First-principles data

When Mo6RhNi (Pm-3) is calculated with PBEsol, the DOS within ~0.2 eV of EF is 1.199 states/eV per atom, the shear modulus (VRH average) is 103.2 GPa, the polycrystalline Young's modulus (Hill) is 275.5 GPa, the elastic modulus C11 is 510.3 GPa, the elastic modulus C12 is 160.7 GPa and the elastic modulus C44 is 71.52 GPa.

We ran r2SCAN on Ni₂HfCa (P4/mmm) and found that its DOS within ~0.2 eV of EF is 0.611 states/eV per atom, its Fermi-surface average of vF is 4.342 10⁵ m/s, its Drude plasma energy ħω_p averaged over directions is 4.619 eV, its in-plane Drude plasma frequency is 4.942 eV, its intraband plasma energy for polarisation parallel to the c axis is 3.896 eV and its orientation-averaged ρλ product is 11.99 10⁻¹⁶ Ω m².

We ran HSE06 on IrAl5 (Pmmm) and found that its DOS within ~0.2 eV of EF is 0.325 states/eV per atom.

We ran HSE06 on GaAu₃Ba₂ (Pmm2) and found that its DOS within ~0.2 eV of EF is 0.447 states/eV per atom.

When AgPdO₂ (Pmmm) is calculated with BEEF-vdW, the DOS within ~0.2 eV of EF is 0.487 states/eV per atom and the Fermi-surface average of vF is 2.998 10⁵ m/s.

When Al₄CuMg (C2/m) (using the MgAgAl₄ cell parameters) is calculated with PBEsol, the DOS within ~0.2 eV of EF is 0.390 states/eV per atom.

When GaNiMgSr (R3m) is calculated with HSE12, the DOS within ~0.2 eV of EF is 0.411 states/eV per atom and the Fermi-surface average of vF is 6.827 10⁵ m/s.

When Zn₄HfSc₃ (P4/mmm) is calculated with HSE06, the DOS within ~0.2 eV of EF is 0.551 states/eV per atom.

We ran r2SCAN on ordered Si₀.₅Ge₀.₃₇₅Sn₀.₁₂₅ (Cm) ((001) in-plane biaxial strain of -1%) and found that its DOS within ~0.2 eV of EF is 0.015 states/eV per atom, its strain energy per atom is 2.043 meV per atom and its direction-averaged in-plane stress σip (positive for tension) is -1.419 GPa.

We ran PBEsol on FeNbVO6 (P1) and found that its DOS within ~0.2 eV of EF is 0.429 states/eV per atom, its spin polarization around the Fermi energy is -99.95 % and its maximum spin magnetic moment on a single atom is 3.359 μB.

We ran LDA on Mo₄RuNb₃ (P4/mmm) and found that its DOS within ~0.2 eV of EF is 0.946 states/eV per atom.

When Mo₂Zr₂C₃Si (Imm2) is calculated with PBEsol, the DOS within ~0.2 eV of EF is 0.521 states/eV per atom.